Simulation summary

compound & case & theory & remark & transition-state Al–H bond length for the bond being broken [angstrom] & Ni···H distance in the TS geometry (bond making) [angstrom] & ν‡ (magnitude of the imaginary frequency, fixed slab) [cm^-1] & net adsorbate charge at the transition state from Bader analysis [e] & zero-point energy correction to the forward activation energy [eV] \\
\hline
reaction Ni(tmeda)Cl* + AlH(CH3)2Cl* → NiH(tmeda)Cl* + Al(CH3)2Cl* on Al-terminated Ni2Al3(10-11) & tmeda: tetramethylethylenediamine & rev-vdW-DF2 & the barrier may be far too high, as the path may not begin at the reactant's lowest pose & 1.79 & 2.44 & 27 & -3.12 & -0.03 \\